Simulation summary

r²SCAN predicts that TaN [P-6m2] (WC-type structure, in compression along [10-10], other stresses relaxed) has a true compressive stress (at 0.8% compressive strain) of 4.84 GPa, a true compressive stress (at 2% compressive strain) of 12.6 GPa, a true compressive stress (at 4% compressive strain) of 26.7 GPa, a true compressive stress (at 6% compressive strain) of 41.7 GPa, a true compressive stress (at 8% compressive strain) of 57.2 GPa and a true compressive stress (at 10% compressive strain) of 72.5 GPa.
r²SCAN predicts that NiAl (nickel monoaluminide) [Pm-3m, no. 221] (in compression along [110], other stresses relaxed) has a true compressive stress (at 0.8% compressive strain) of 1.77 GPa, a true compressive stress (at 2% compressive strain) of 4.36 GPa, a true compressive stress (at 4% compressive strain) of 8.21 GPa, a true compressive stress (at 6% compressive strain) of 11.8 GPa, a true compressive stress (at 8% compressive strain) of 14.4 GPa and a true compressive stress (at 10% compressive strain) of 16.1 GPa.
GGA-PBEsol gives Al2O3 (aluminium oxide) [R-3c, no. 167] (corundum-type structure, in compression along [2-1-10], other stresses relaxed) a true compressive stress (at 12% compressive strain) of 41.1 GPa, a true compressive stress (at 13% compressive strain) of 41.7 GPa and a true compressive stress (at 13.5% compressive strain) of 41.0 GPa.
GGA-PBEsol gives WSi2 (tungsten silicide) [I4/mmm, no. 139] (C11b structure, in compression along [001], other stresses relaxed) (remark: past the first instability in r2SCAN) a true compressive stress (at 30% compressive strain) of 464.4 GPa.
GGA-PBEsol gives RuAl [Pm-3m] (in compression along [111], other stresses relaxed) a true compressive stress (at 0.8% compressive strain) of 2.79 GPa, a true compressive stress (at 2% compressive strain) of 7.40 GPa, a true compressive stress (at 4% compressive strain) of 16.4 GPa, a true compressive stress (at 6% compressive strain) of 27.1 GPa, a true compressive stress (at 8% compressive strain) of 39.9 GPa and a true compressive stress (at 10% compressive strain) of 54.8 GPa.
r²SCAN predicts that Rh [Fm-3m] (in compression along [111], other stresses relaxed) (remark: run without spin, though a magnetic state lies lower at the highest stress) has a true compressive stress (at 0.8% compressive strain) of 3.95 GPa, a true compressive stress (at 2% compressive strain) of 10.2 GPa, a true compressive stress (at 4% compressive strain) of 21.8 GPa, a true compressive stress (at 6% compressive strain) of 34.2 GPa, a true compressive stress (at 8% compressive strain) of 46.8 GPa and a true compressive stress (at 10% compressive strain) of 58.6 GPa.
GGA-PBEsol predicts that Ir [Fm-3m] (in compression along [111], other stresses relaxed) has a true compressive stress (at 0.8% compressive strain) of 5.62 GPa, a true compressive stress (at 2% compressive strain) of 14.6 GPa, a true compressive stress (at 4% compressive strain) of 30.9 GPa, a true compressive stress (at 6% compressive strain) of 48.5 GPa and a true compressive stress (at 8% compressive strain) of 67.3 GPa.
GGA-PBEsol gives Si3N4 (trisilicon tetranitride) [P6_3/m, no. 176] (β-Si3N4-type structure, in compression along [10-10], other stresses relaxed) a true compressive stress (at 0.8% compressive strain) of 2.46 GPa, a true compressive stress (at 2% compressive strain) of 6.05 GPa, a true compressive stress (at 4% compressive strain) of 11.7 GPa, a true compressive stress (at 6% compressive strain) of 16.9 GPa, a true compressive stress (at 8% compressive strain) of 21.4 GPa and a true compressive stress (at 10% compressive strain) of 24.6 GPa.
r²SCAN predicts that LiNbO3 [R3c] (LiNbO3-type structure, in compression along [0001], other stresses relaxed) has a true compressive stress (at 0.8% compressive strain) of 1.70 GPa, a true compressive stress (at 2% compressive strain) of 4.18 GPa, a true compressive stress (at 4% compressive strain) of 8.44 GPa, a true compressive stress (at 6% compressive strain) of 12.7 GPa, a true compressive stress (at 8% compressive strain) of 17.0 GPa and a true compressive stress (at 10% compressive strain) of 21.1 GPa.
r²SCAN predicts that SiO2 [P3121] (α-quartz structure, in compression along [10-10], other stresses relaxed) has a true compressive stress (at 0.8% compressive strain) of 0.63 GPa, a true compressive stress (at 2% compressive strain) of 1.62 GPa, a true compressive stress (at 4% compressive strain) of 3.39 GPa, a true compressive stress (at 6% compressive strain) of 5.34 GPa, a true compressive stress (at 8% compressive strain) of 7.41 GPa and a true compressive stress (at 10% compressive strain) of 9.77 GPa.
RPBE predicts that GaN (gallium(III) nitride) [P6_3mc, no. 186] (wurtzite structure, in compression along [10-10], other stresses relaxed) has a true compressive stress (at 12% compressive strain) of 29.2 GPa, a true compressive stress (at 14% compressive strain) of 32.3 GPa, a true compressive stress (at 16% compressive strain) of 34.2 GPa, a true compressive stress (at 17.1% compressive strain) of 34.3 GPa, a true compressive stress (at 18% compressive strain) of 33.8 GPa and a true compressive stress (at 19% compressive strain) of 33.3 GPa.
r²SCAN gives TiN (titanium mononitride) [Fm-3m, no. 225] (in compression along [110], other stresses relaxed) (remark: past the first instability in r2SCAN) a true compressive stress (at 26% compressive strain) of 137.7 GPa, a true compressive stress (at 26.5% compressive strain) of 134.4 GPa, a true compressive stress (at 27% compressive strain) of 127.4 GPa and a true compressive stress (at 28% compressive strain) of 126.7 GPa.
r²SCAN predicts that Ge (germanium) [Fd-3m, no. 227] (in compression along [100], other stresses relaxed) has a true compressive stress (at 12% compressive strain) of 9.04 GPa, a true compressive stress (at 14% compressive strain) of 9.61 GPa, a true compressive stress (at 16% compressive strain) of 9.84 GPa, a true compressive stress (at 18% compressive strain) of 10.0 GPa, a true compressive stress (at 20% compressive strain) of 9.96 GPa and a true compressive stress (at 22% compressive strain) of 9.72 GPa.
r²SCAN gives CoSi2 (cobalt disilicide) [Fm-3m, no. 225] (fluorite-type structure, in compression along [111], other stresses relaxed) (remark: past the first instability in r2SCAN) a true compressive stress (at 8% compressive strain) of 26.6 GPa, a true compressive stress (at 10% compressive strain) of 34.6 GPa, a true compressive stress (at 12% compressive strain) of 42.9 GPa, a true compressive stress (at 14% compressive strain) of 53.7 GPa, a true compressive stress (at 16% compressive strain) of 64.1 GPa and a true compressive stress (at 18% compressive strain) of 71.2 GPa.
RPBE gives TiSi2 (titanium disilicide) [Fddd, no. 70] (C54 structure, axes b < a < c, in compression along [010], other stresses relaxed) a true compressive stress (at 12% compressive strain) of 43.8 GPa.
r²SCAN predicts that LiTaO3 (lithium metatantalate) [R3c, no. 161] (LiNbO3-type structure, in compression along [2-1-10], other stresses relaxed) has a true compressive stress (at 0.8% compressive strain) of 1.77 GPa, a true compressive stress (at 2% compressive strain) of 4.40 GPa, a true compressive stress (at 4% compressive strain) of 8.77 GPa, a true compressive stress (at 6% compressive strain) of 13.0 GPa, a true compressive stress (at 8% compressive strain) of 17.1 GPa and a true compressive stress (at 10% compressive strain) of 20.9 GPa.